Compound; Symmetry; Method; Hole mass (harmonic mean over directions) [m_e]; Highest zone-centre vibration of the computed cell [cm⁻¹]; Energy of mixing from PoCl and TeCl in the C2/m structure [meV/atom]
Cl4 Po1 Te3; Cm, No. 8; HSE06+D3(BJ); 0.457; 316.6; -1.472